Computed values

compound  space group  system  method  result
Sr3AsBr3  Pm-3m  -  r²SCAN  enthalpy of formation -2.11 eV/atom
Cs2Ba4Sc20Hf2Ge6N17  I4/mmm, tetragonal  -  r²SCAN  K0 53 GPa
BaNi4O8  R-3m, rhombohedral  -  HSE06  enthalpy of formation -1.25 eV/atom
TaBN  P-3m1, trigonal  -  r2SCAN+D4  net magnetic moment μ 0.00 μB/atom
PbGaF7  Imma  -  HSE06  computed Eg^dir 5.21 eV
Ba23Sr6ZnO30  P1, triclinic  compare: mixture  LDA against the same mixture relaxed again  energy above the competing phase assemblage in the local-density approximation 36 meV/atom
TiNbAl (103) surface  I4mm, tetragonal  -  PBEsol  γ_surf 1.99 J/m²
Hf7Ta2C4N5  Fm-3m, cubic  -  r²SCAN  net magnetic moment μ 0.00 μB/atom
CuCoO2 (10-12) surface  P63/mmc, hexagonal  NSP calculation  r2SCAN+U  γ_surf 2.16 J/m²
Ti4CuO2 (10-10) surface  P63/mmc, hexagonal  -  r²SCAN  γ_surf 1.62 J/m²
SbSeBr (0001) surface  P-3m1, trigonal  -  the study of adsorption in HSE06+D4 (starting from r2SCAN+D4's structures)  H2O adsorption energy (HSE06+D4) -0.14 eV
Ta24InSe7  P4mm, tetragonal  -  r2SCAN+rVV10  K0 112 GPa
Ca2PCl (100) surface  Fd-3m, cubic  -  r²SCAN  VBM depth below vacuum 3.94 eV
Cs2Ca6Ag2SnSb3  P4mm, tetragonal  -  r2SCAN+rVV10  K0 28 GPa
Co2Pt3Ge3  Pbam, orthorhombic  -  r²SCAN  enthalpy of formation -0.18 eV/atom
Mg(BF4)2  P-3m1, trigonal  -  r2SCAN+rVV10  shear elastic modulus 27 GPa; modulus of elasticity in tension 64 GPa